1. Hf2VTiN4 (hafnium vanadium titanium nitride) (Pmm2): PBEsol+SOC electronic DOS in a window of about ±0.2 eV centered on the Fermi energy 0.485 states/eV per atom, max. atomic spin moment ms 0.783 Bohr magnetons, largest orbital moment magnitude on any atom 0.019 Bohr magnetons
2. La2Fe2Al2C (lanthanum iron aluminum carbide) (C2/m), -0.8% biaxial strain in the (001) plane: HSE06 electronic DOS in a window of about ±0.2 eV centered on the Fermi energy 0.319 states/eV per atom, elastic strain energy 1.160 meV per atom, mean in-plane stress σ∥ (positive = tensile) -1.307 GPa